Crystal & Symmetry & Functional & Result \\
\hline
Ca3Pd2Au7 & R-3m & r2SCAN & electrons per atom (filled shells, Pd 4d) 9.6; band centre from the Fermi level (filled shells, Pd 4d) -2.33 eV; electrons per atom (filled shells, Au 5d) 9.7; band centre from the Fermi level (filled shells, Au 5d) -4.84 eV \\
orthorhombic Ba$_{2}$SrZn$_{2}$ & #65 & r2SCAN & electrons per atom (filled shells, Ba 5p) 6.0; band centre from the Fermi level (filled shells, Ba 5p) -14.30 eV; electrons per atom (filled shells, Zn 3d) 10; band centre from the Fermi level (filled shells, Zn 3d) -7.35 eV \\
monoclinic C$_{5}$H$_{6}$N$_{2}$O$_{3}$ & #14 & r2SCAN+rVV10 & electrons per atom (filled shells, N 2p) 3.2; band centre from the valence band top (filled shells, N 2p) -4.83 eV \\
Hf5In2C3 & R-3m & r2SCAN & electrons per atom (filled shells, Hf 5d) 2.9; electrons per atom (filled shells, In 5s) 1.1; band centre from the Fermi level (filled shells, In 5s) -5.43 eV; electrons per atom (filled shells, In 5p) 2.3; band centre from the Fermi level (filled shells, In 5p) -2.56 eV; electrons per atom (filled shells, C 2p) 3.3 \\
orthorhombic SrLaAgSeS$_{2}$ & #63 & r2SCAN+rVV10 & electrons per atom (filled shells, Ag 4d) 9.8; band centre from the valence band top (filled shells, Ag 4d) -3.74 eV; electrons per atom (filled shells, La 5d) 1.9; electrons per atom (filled shells, La 4f) 0.2; band centre from the valence band top (filled shells, La 4f) -1.18 eV; electrons per atom (filled shells, Se 4p) 5.0 \\
C18H20N2O4S2 & P-1 & r2SCAN+rVV10 & electrons per atom (filled shells, N 2p) 3.6; band centre from the valence band top (filled shells, N 2p) -2.71 eV; electrons per atom (filled shells, S 3p) 1.7; band centre from the valence band top (filled shells, S 3p) -6.52 eV \\
monoclinic C$_{16}$H$_{17}$BrO$_{4}$ & #4 & r2SCAN+rVV10 & electrons per atom (filled shells, Br 4p) 5.0; band centre from the valence band top (filled shells, Br 4p) -2.37 eV \\
NiRh6Ga5 & Immm & r2SCAN & electrons per atom (filled shells, Ga 4p) 2.1; band centre from the Fermi level (filled shells, Ga 4p) -4.61 eV \\
monoclinic AuV$_{3}$O$_{9}$ & #15 & r2SCAN & electrons per atom (filled shells, Au 5d) 8.6; band centre from the valence band top (filled shells, Au 5d) -3.24 eV; electrons per atom (filled shells, V 3d) 2.9; band centre from the valence band top (filled shells, V 3d) -3.34 eV; electrons per atom (filled shells, O 2p) 4.7; band centre from the valence band top (filled shells, O 2p) -2.52 eV \\
Sc2(SeO3)(SeO4)(TeO3) & P21/c & r2SCAN & electrons per atom (filled shells, Sc 3d) 1.1; band centre from the valence band top (filled shells, Sc 3d) -3.02 eV; electrons per atom (filled shells, Te 5s) 1.3; band centre from the valence band top (filled shells, Te 5s) -7.28 eV; electrons per atom (filled shells, Te 5p) 1.9; band centre from the valence band top (filled shells, Te 5p) -3.56 eV \\
triclinic Na$_{7}$Al$_{3}$O$_{8}$ & #2 & r2SCAN & electrons per atom (filled shells, Al 3p) 0.8; band centre from the valence band top (filled shells, Al 3p) -2.75 eV; electrons per atom (filled shells, O 2p) 5.3; band centre from the valence band top (filled shells, O 2p) -1.59 eV \\
rhombohedral Y$_{2}$MgSnO$_{6}$ & #146 & r2SCAN & electrons per atom (filled shells, Y 4d) 1.2; band centre from the valence band top (filled shells, Y 4d) -2.13 eV; electrons per atom (filled shells, Sn 5s) 0.6; band centre from the valence band top (filled shells, Sn 5s) -5.82 eV; electrons per atom (filled shells, Sn 5p) 0.9; band centre from the valence band top (filled shells, Sn 5p) -3.25 eV \\